DFT results

formula; system; method; remark; result
clean α-quartz SiO₂(0001), reconstructed with Si–O–Si bridges; Cl atom (bonded to Si of the surface) of the adsorbed product of the step HfCl4 → HfCl3* + Cl*, coverage = 0.70/nm2; HSE06 ΔSCF on r2SCAN+rVV10 geometries; "not checked against measurements; the product may have lower forms"; core-level Cl 2p3/2 binding-energy shift (relative to Cl bonded to Hf in gaseous HfCl4) -0.50 eV
ZrN(110)/Pca2_1-Hf₀.₅Zr₀.₅O₂(001)/ZrN(110) heterostructure under short-circuit boundary conditions; d = 8 cation planes, ordered cation sublattice, B1-phase ZrN strained to be commensurate with the film, one domain, abrupt junctions, P referred to the cubic fluorite parent phase; RPBE on r2SCAN+rVV10 geometries; "the same calculation in r2SCAN+rVV10 missed its lab check; the electrode is strained by up to 6.4%; an electrode reconstructed; includes any change in the interface's bonding"; change in the electron barrier on polarization switching (pointing away from the electrode minus toward it) 0.24 eV